Simulation summary

formula & system & functional & Ru–C separation at the saddle point for the bond that breaks [Å] & lower bound for the imaginary normal-mode frequency of the first-order saddle point [cm-1] \\
\hline
clean TiN(100) & reaction Ru(dmbd)(CO)3 → Ru(dmbd)(CO)2* + CO* (Ru(dmbd)(CO)3 = tricarbonyl(2,3-dimethylbutadiene)ruthenium), A = 1.16 nm² per cell & r2SCAN+rVV10 & 2.24 & 125 \\